At the r2SCAN on r2SCAN+rVV10 geometries level, a substrate-free Hf0.5Zr0.5O2 film 6 cation layers thick, cut parallel to the (010) plane of the antipolar Pbca crystal (indices in the a, b, c = 10.0, 5.2, 5.1 Å setting, Hf/Zr alternating plane by plane, after adsorption of 2 HF per side per 51 Å² cell) (remark: not checked against measurements) shows a surface energy (mean of both faces, relative to the crystal and free HF at 0 K) of 0.1 J/m2, an energy relative to the bulk monoclinic (P21/c) phase and free HF at 0 K of 70.6 meV per cation and an energy of the crystal that it was cut from relative to the bulk monoclinic (P21/c) phase of 40.9 meV per cation.